Computed values

With transition-state theory on optB88-vdW//r²SCAN+rVV10, we obtain for tris(acetylacetonato)ruthenium adsorbed on a full inhibitor layer of (dimethylamino)trimethylsilane (bound by SiMe3(NMe2) + H* → SiC3H9* + C2H7N; 2.8 per nm²) on amorphous SiO2 with 4.1 OH per nm² (1.45 nm² cell, gas at 10 Pa) (remark: not checked against measurements; crowded by its periodic images; one patch of a glass that a learned potential made; the slab has a lower form; with estimated vibrations) a log10(θ) at adsorption-desorption equilibrium for the intact molecule, 250 °C, reactions ignored of -4.4.
Calculations on an adlayer of CH3C on Si-terminated NiSi2(111) (1.15 nm² cell) with rev-vdW-DF2 yield a work function at a coverage of 0.9 per nm² of 4.59 eV and a q_Bader per adsorbate (average, 0.9 nm⁻²) of -1.37 e.
With HSE06, we obtain for one F atom replacing one O atom in amorphous Ga-Zn oxide (Ga:Zn atomic ratio 5:1) (site: O, original bonds: O–Ga 1.81 Å, O–Ga 1.87 Å, O–Ga 1.96 Å) (remark: a learned potential made the glass; not checked against measurements; one site in one model; includes a lasting rearrangement of the glass) an Ec − ε(+/-) of -0.07 eV.
Calculations on adsorbed Ti cluster of size n = 6 on Cu(111) (putative global minimum, unreacted with the surface) with PBEsol (remark: the same calculation in r2SCAN+rVV10 missed its lab check; a larger cell may hold a lower, longer shape) yield a cluster binding energy per atom vs. separated adatoms on the surface (positive = bound) of 1.04 eV, an adatom detachment energy (one atom, final state an isolated adatom) of 1.49 eV, an energy per atom relative to the bulk metal of 0.95 eV, a binding energy per atom relative to free atoms (positive = bound) of 4.88 eV, a reaction energy for dissociation into adsorbed fragments of 4 and 2 atoms of 1.68 eV and a reaction energy for dissociation into adsorbed fragments of 3 and 3 atoms of 1.41 eV.
Calculations on the point defect Re_Zr in monoclinic O2Zr (μ_tot(q = -1) = 2 μB, μ_tot(q = -2) = 1 μB, q = -1 in a metastable atomic configuration) with DD-r²SCAN (remark: one charge is never the lowest (negative U); the spin is unsure; the host also self-traps holes; such values missed their lab check) yield a free-to-bound emission linewidth at 0 K (hole capture in charge state -2) of 0.48 eV.
With r2SCAN, we obtain for V_Ca–V_Si complex in CaSi2 in R-3m (remark: not checked against measurements; uses lower magnetic states in which it wasn't relaxed) a binding energy for Si vacancy and Ca vacancy (> 0 is attractive) of -0.20 eV.
With r²SCAN + T-matrix and Boltzmann transport, we obtain for the point defect Cr_Ga in GaN (isotropic average, +1 charge state, 2 unpaired spins, electron-phonon scattering not included) (remark: this method missed its lab check on dopants that give free carriers; the defect's scattering is probably a little low; leaves out scattering by the defect's spin or reorientation; the change in the bonds probably reaches beyond the atoms calculated) a defect density threshold for 10% suppression of κph at T = 300 K of 3.3e+19 cm⁻³ and a defect density threshold for 50% suppression of κph at T = 300 K of 6.8e+20 cm⁻³.
With LAK on r²SCAN geometries, we obtain for an In atom (with a share of the trapped electrons; neighbours O at 2.09 and 2.35 Å; nearest metal Zn at 2.77 Å; 1.39 Å from the defect) at an O vacancy (charge 0; the missing O was bonded to 2 In and 2 Zn; nearest metals In at 1.4 Å, Zn at 1.8 Å, In at 2.4 Å, Zn at 2.8 Å and In at 3.8 Å) in amorphous InGaZnO4 (remark: such values missed their lab check, which had only other elements; a learned potential made the glass) a quadrupole coupling constant C_Q of ¹¹⁵In of -589 MHz and an electric field gradient asymmetry parameter of 0.47.
Calculations on an O atom (bonded to C, and to Ir of the surface) of intact adsorbed COS on pristine iridium (111) substrate (surface coverage 0.98 nm⁻²) with PBEsol ΔSCF on r²SCAN+rVV10 geometries (remark: not checked against measurements; at best metastable, as a reacted form is lower) yield an O 1s binding energy shift relative to O bonded to C in gas-phase COS (work function of the adsorbate-free surface added) of -3.28 eV.
With r²SCAN+rVV10 with PBEsol's Born charges and ε∞, we obtain for Ba-substituted rutile TiO2 (8-f.u. supercell, 1 Ba_Ti, 1 oxygen vacancy) (lowest-energy config. found, zero-stress cell, s.g. Cm, ideal-rutile axes a ≤ b, monodomain, const. strain, 0 K) (remark: this method missed its lab check; the rutile cell is partly reconstructed; undoped rutile TiO2 comes out much too soft) an average static dielectric constant of 25.8, an εs along a of 24.4, a total (electronic + ionic) dielectric constant along b of 24.4 and a c-axis static κ of 28.5.
With optB88-vdW//r²SCAN+rVV10, we obtain for an inhibitor layer of trimethoxy(phenyl)silane (bound by SiPh(OMe)3 + H* → SiC8H11O2* + CH4O) on a-Si3N4 surface bearing 4.3 NH2 groups and 4.3 NH groups per nm² (supercell area of 1.16 nm²) (remark: r2SCAN+rVV10 missed its lab check on layers' densities and losses; one patch of a glass that a learned potential made; the slab has a lower form; this layer may not form) an incremental reaction energy per molecule from 0 to 0.9 molecules per nm² of -0.62 eV, an incremental reaction energy per molecule from 0.9 to 1.7 molecules per nm² of -0.57 eV and an incremental reaction energy per molecule from 1.7 to 2.6 molecules per nm² of 0.39 eV.
With r²SCAN+rVV10, we obtain for an unsupported 8-cation-layer (101) slab cleaved from ferroelectric o-HfO2 (Pca21) (polarization along c, NH substituted for O on both surfaces, 1 per surface per 36 Å² cell) (remark: not checked against measurements; it may have no barrier to the lower form; only metastable) an effective coordination number CN_eff for cation plane 1, starting from the surface with positive polarization charge of 5.2, an effective coordination number CN_eff for cation plane 2, starting from the surface with positive polarization charge of 6.6, an effective coordination number CN_eff for cation plane 3, starting from the surface with positive polarization charge of 6.7, an effective coordination number CN_eff for cation plane 4, starting from the surface with positive polarization charge of 6.6, an effective coordination number CN_eff for cation plane 5, starting from the surface with positive polarization charge of 6.6 and an effective coordination number CN_eff for cation plane 6, starting from the surface with positive polarization charge of 6.4.
Calculations on the reaction Al(C2H5)3Cl* → Al(C2H5)3* + Cl* on Al-terminated θ-CuAl2(001) with harmonic transition-state theory on RPBE//rev-vdW-DF2 (remark: the saddle is mainly another motion than the bond's breaking) yield a log10 of the forward rate constant in s⁻¹ at 200 °C of 5.8, a log10 of the forward rate constant in s⁻¹ at 300 °C of 7.0, a log10 of the forward rate constant in s⁻¹ at 400 °C of 7.8 and a lg(k_rev/s⁻¹) at 300 °C, site-normalised, unit coverages of 7.5.
Calculations on B trapped at a vacancy of Ni in NiAl in Pm-3m (B next to 8 Al and 6 Ni, including the vacancy's formation, B taken from α-rhombohedral B, removed Ni referred to the pure element) with r²SCAN+rVV10 on rescaled r²SCAN geometries (remark: not checked against measurements) yield a solution energy without ZPE correction of 2.70 eV.
Calculations on the gas-phase dissociation GeCl2(NEt2) → GeCl2 + NEt2 with B2GP-PLYP-D3(BJ)//ωB97X-D3(BJ) (remark: not checked against measurements) yield a D_0 of 1.31 eV.
Calculations on the reaction Mo(HBr)(NH2)Br2* → Mo(NH2)Br2* + HBr* on Mo/N-terminated β-Mo2N(001) with rev-vdW-DF2 (remark: this method puts whole depositions too far uphill) yield a surface reaction energy ΔE, each adsorbate in its own cell of -0.06 eV.